Calculations on CdZnTeSe (space group P4/mmm, tetragonal) with r2SCAN meta-GGA yield a density of states within about 0.2 eV of the Fermi energy of 0.351 states/eV per atom and an average band velocity magnitude at E$_F$ of 4.449 10⁵ m/s.
Calculations on CaAgAs2 (space group P4/nmm) with r2SCAN meta-GGA (remark: doubtful: it relaxed to a cell whose proportions differ from the given one's by over 8%) yield a density of states within about 0.2 eV of the Fermi energy of 0.660 states/eV per atom.
With DFT (PBEsol), we obtain for V$_2$Sc (space group P6/mmm, hexagonal) a density of states within about 0.2 eV of the Fermi energy of 1.055 states/eV per atom and an average band velocity magnitude at E$_F$ of 2.643 10⁵ m/s.
Calculations on Pt$_2$Mg (space group Fd-3m, cubic) (on the lattice of MgNi2) with r2SCAN meta-GGA yield a density of states within about 0.2 eV of the Fermi energy of 0.527 states/eV per atom.